With DD-r2SCAN, we obtain for a Sc–F defect pair (Sc_Ga–F_i) in GaN (gallium nitride) (total magnetization (μB): 1 for q = 0, 0 for q = -1) (remark: one charge is never the lowest (negative U); from an extrapolated curve; such barriers missed their lab check, and real ones can be far lower) a Marcus activation energy for electron capture by the defect in charge state 0 of 0.29 eV, a classical thermal barrier for hole capture from the 1D configuration-coordinate model, starting charge state -1 of 0.05 eV and a Marcus-theory energy barrier to hole capture, initial charge -1 of 0.10 eV. With DFT (r2SCAN), we obtain for a C–Cu defect pair (C_O–Cu_i) in alpha-quartz SiO2 (total magnetization (μB): 2 for q = +1, 1 for q = 0) (remark: the spin is unsure; one vibration describes it poorly; such barriers missed their lab check, and real ones can be far lower) a Marcus activation energy for electron capture by the defect in charge state +1 of 2.03 eV, a classical thermal barrier for hole capture from the 1D configuration-coordinate model, starting charge state 0 of 0.93 eV and a Marcus-theory energy barrier to hole capture, initial charge 0 of 0.26 eV. Calculations on a Zn–vacancy defect pair (Zn_Ga–V_Ga) in monoclinic InGaZnO4 (indium gallium zinc oxide) (P2/m) (cation-ordered structure, total magnetic moment 4 μB for q = +2 and 3 μB for q = +1) with DD-r2SCAN (remark: the same atoms are lower as another defect; the carrier changes its orbital on the way; such barriers missed their lab check, and real ones can be far lower) yield a Marcus activation energy for electron capture by the defect in charge state +2 of 1.16 eV and a Marcus-theory energy barrier to hole capture, initial charge +1 of 0.02 eV. With HISS, we obtain for an Al–Al defect pair (Al_Hf–Al_Hf) in monoclinic HfO2 (P21/c) (overall spin moment 0 μB when the defect charge is 0, 1 μB when it is -1, metastable arrangement when it is -1) (remark: a lower electronic state was found; one charge is never the lowest (negative U); one vibration describes it poorly; the host also self-traps holes; from an extrapolated curve; such barriers missed their lab check, and real ones can be far lower) a Marcus-theory energy barrier to hole capture, initial charge -1 of 0.12 eV. Calculations on a Rh-on-Mg substitution (Rh_Mg) in MgO (magnesium oxide) (total magnetization (μB): 0 for q = +1, 1 for q = 0) with DFT (r2SCAN) (remark: such barriers missed their lab check, and real ones can be far lower) yield a Marcus activation energy for electron capture by the defect in charge state +1 of 0.21 eV, a classical thermal barrier for hole capture from the 1D configuration-coordinate model, starting charge state 0 of 0.53 eV and a Marcus-theory energy barrier to hole capture, initial charge 0 of 0.39 eV. Calculations on a Mo-on-Al substitution (Mo_Al) in AlN (aluminum nitride) (total magnetization (μB): 1 for q = +2, 2 for q = +1) with HISS (remark: such barriers missed their lab check, and real ones can be far lower) yield a Marcus-theory energy barrier to hole capture, initial charge +1 of 0.30 eV. With DD-r2SCAN, we obtain for an Al–Zn defect pair (Al_Si–Zn_Si) in Si (total magnetization (μB): 1 for q = 0, 0 for q = -1) (remark: depends on the cell's size; such barriers missed their lab check, and real ones can be far lower) a Marcus-theory energy barrier to hole capture, initial charge -1 of 0.21 eV. With hybrid DFT (HSE06), we obtain for a C-on-O substitution (C_O) in HfZrO4 (hafnium zirconium oxide) (Pc) (O site, 2 Hf + 2 Zr neighbours at a mean 2.19 Å, net moment 1 μB at charge +5 and 0 μB at charge +4) (remark: it has rearranged away from the named sites; one charge is never the lowest (negative U); an unsure charge correction; a lower structure may be missing; such barriers missed their lab check, and real ones can be far lower) a Marcus activation energy for electron capture by the defect in charge state +5 of 0.83 eV. With HISS, we obtain for Cu on B's site in cubic BAs (net spin 2 μB at charge 0 and 1 μB at charge -1) (remark: the spin is unsure; such barriers missed their lab check, and real ones can be far lower) a Marcus-theory energy barrier to hole capture, initial charge -1 of 0.29 eV. With DD-r2SCAN, we obtain for a Ti–vacancy defect pair (Ti_Ga–V_O) in beta-Ga2O3 (CN(Ga site) = 6 O at 2.00 Å on average, CN(O site) = 3 Ga at 1.87 Å on average, total moment 0 μ_B in the +1 charge state and 1 μ_B in the 0 charge state) (remark: the pair isn't bound at some charges; such barriers missed their lab check, and real ones can be far lower) a Marcus activation energy for electron capture by the defect in charge state +1 of 0.07 eV. With HISS, we obtain for a N–vacancy defect pair (N_C–V_C) in diamond (C) (total magnetization (μB): 0 for q = +1, 1 for q = 0) (remark: may be a broken-symmetry spin state; such barriers missed their lab check, and real ones can be far lower) a Marcus-theory energy barrier to hole capture, initial charge 0 of 0.78 eV. Calculations on Ti on W's site in 2H-WSe2 (P63/mmc) (net spin 0 μB at charge 0 and 1 μB at charge -1) with hybrid DFT (HSE06) (remark: the spin is unsure; such barriers missed their lab check, and real ones can be far lower) yield a Marcus-theory energy barrier to hole capture, initial charge -1 of 0.27 eV. With HISS, we obtain for antisite B on the N sublattice (B_N) in h-BN (total magnetization (μB): 0 for q = 0, 1 for q = -1) (remark: such barriers missed their lab check, and real ones can be far lower) a Marcus activation energy for electron capture by the defect in charge state 0 of 2.38 eV. With DFT (r2SCAN), we obtain for a C–Hf defect pair (C_Si–Hf_Si) in beta-Si3N4 (total magnetization (μB): 1 for q = -1, 0 for q = -2) (remark: it has rearranged away from the named sites; one vibration describes it poorly; from an extrapolated curve; such barriers missed their lab check, and real ones can be far lower) a Marcus activation energy for electron capture by the defect in charge state -1 of 0.03 eV, a classical thermal barrier for hole capture from the 1D configuration-coordinate model, starting charge state -2 of 0.13 eV and a Marcus-theory energy barrier to hole capture, initial charge -2 of 0.13 eV. With hybrid DFT (HSE06), we obtain for Ag on Cd's site in zinc-blende CdTe (F-43m) (net spin 1 μB at charge 0 and 0 μB at charge -1) (remark: such barriers missed their lab check, and real ones can be far lower) a Marcus-theory energy barrier to hole capture, initial charge -1 of 0.02 eV. Calculations on a C–vacancy defect pair (C_Al–V_O) in alpha-Al2O3 (R-3c) (overall spin moment 0 μB when the defect charge is +3, 1 μB when it is +2, metastable arrangement when it is +3) with HISS (remark: one charge is never the lowest (negative U); such barriers missed their lab check, and real ones can be far lower) yield a Marcus activation energy for electron capture by the defect in charge state +3 of 0.90 eV, a classical thermal barrier for hole capture from the 1D configuration-coordinate model, starting charge state +2 of 0.25 eV and a Marcus-theory energy barrier to hole capture, initial charge +2 of 0.19 eV. With hybrid DFT (HSE06), we obtain for a B-on-Si substitution (B_Si) in 4H-SiC (P63mc) (at the h site of Si, total magnetic moment 1 μ_B for q = 0 and 0 μ_B for q = -1) (remark: from an extrapolated curve; such barriers missed their lab check, and real ones can be far lower) a Marcus activation energy for electron capture by the defect in charge state 0 of 1.08 eV and a Marcus-theory energy barrier to hole capture, initial charge -1 of 0.10 eV. Calculations on a Se–H defect pair (Se_As–H_i) in GaAs (gallium arsenide) (overall spin moment 0 μB when the defect charge is +2, 1 μB when it is +1, metastable arrangement when it is +1) with DD-r2SCAN (remark: one charge is never the lowest (negative U); the pair isn't bound at some charges; such barriers missed their lab check, and real ones can be far lower) yield a Marcus activation energy for electron capture by the defect in charge state +2 of 0.01 eV, a classical thermal barrier for hole capture from the 1D configuration-coordinate model, starting charge state +1 of 0.22 eV and a Marcus-theory energy barrier to hole capture, initial charge +1 of 0.23 eV. Calculations on a Si vacancy (V_Si) in zircon-type ZrSiO4 (total magnetization (μB): 2 for q = 0, 1 for q = -1) with HISS (remark: the same atoms are lower as another defect; such barriers missed their lab check, and real ones can be far lower) yield a Marcus activation energy for electron capture by the defect in charge state 0 of 1.34 eV and a Marcus-theory energy barrier to hole capture, initial charge -1 of 0.21 eV. With HISS, we obtain for a C–H defect pair (C_O–H_i) in c-In2O3 (total magnetization (μB): 1 for q = 0, 0 for q = -1) (remark: one charge is never the lowest (negative U); the carrier changes its orbital on the way; the host also self-traps holes; such barriers missed their lab check, and real ones can be far lower) a Marcus-theory energy barrier to hole capture, initial charge -1 of 0.68 eV. With DD-r2SCAN, we obtain for a Co-on-Y substitution (Co_Y) in bixbyite Y2O3 (yttrium site having 6 oxygen neighbours, mean distance 2.28 Å, excess of spin-up over spin-down worth 3 μB at charge +1 and 4 μB at charge 0, charge +1 relaxed to a metastable form) (remark: the same atoms are lower as another defect; the host also self-traps holes; such barriers missed their lab check, and real ones can be far lower) a Marcus-theory energy barrier to hole capture, initial charge 0 of 0.00 eV. With DFT (r2SCAN), we obtain for a Zr self-interstitial (Zr_i) in monoclinic ZrO2 (total magnetization (μB): 0 for q = +4, 1 for q = +3) (remark: such barriers missed their lab check, and real ones can be far lower) a Marcus activation energy for electron capture by the defect in charge state +4 of 0.45 eV. Calculations on a P–vacancy defect pair (P_Ge–V_Si) in zinc blende SiGe (ordered alloy, total magnetic moment 2 μB for q = -1 and 1 μB for q = -2) with DD-r2SCAN (remark: the spin is unsure; such barriers missed their lab check, and real ones can be far lower) yield a Marcus activation energy for electron capture by the defect in charge state -1 of 0.01 eV and a Marcus-theory energy barrier to hole capture, initial charge -2 of 0.83 eV. With HISS, we obtain for N on Ge's site next to interstitial O in diamond-cubic Ge (Fd-3m) (net spin 1 μB at charge 0 and 0 μB at charge -1) (remark: such barriers missed their lab check, and real ones can be far lower) a Marcus activation energy for electron capture by the defect in charge state 0 of 0.01 eV and a Marcus-theory energy barrier to hole capture, initial charge -1 of 0.03 eV. With hybrid DFT (HSE06), we obtain for a Mg-on-Sn substitution (Mg_Sn) in cassiterite (SnO2) (total magnetization (μB): 3 for q = +1, 2 for q = 0) (remark: the same atoms are lower as another defect; the spin is unsure; from an extrapolated curve; such barriers missed their lab check, and real ones can be far lower) a Marcus-theory energy barrier to hole capture, initial charge 0 of 0.08 eV.